compound & case & functional & remark & result \\
\hline
bare Ru(0001) & trichloro(cyclopentadienyl)hafnium adsorbed, 1.01 nm² cell & r2SCAN+rVV10 & the adsorbed molecule has a nearly broken bond & shortest distance from the molecule's Hf to the surface's Ru 2.50 Å; shortest distance from the molecule's C to the surface's Ru 2.16 Å; shortest distance from the molecule's Cl to the surface's Ru 2.50 Å; elongation of the molecule's most stretched Hf-C bond on adsorption 104 %; net Bader charge of the adsorbed molecule -0.42 e \\
decomposition BBB* → B2* + B* over Si-terminated PtSi(011), indexed with b < a < c & - & r2SCAN+rVV10//rev-vdW-DF2 & not checked against measurements & reaction energy (each species adsorbed separately) 0.83 eV \\